r2SCAN+D3(BJ) predicts that SnSeHBr in R3m (remark: doubtful: two programs disagree under rev-vdW-DF2) has a lattice parameter c of 20.43 angstrom.
HSE06 gives Hf3TaN in Pm-3m a theoretical VBM–CBM gap of 0.00 eV.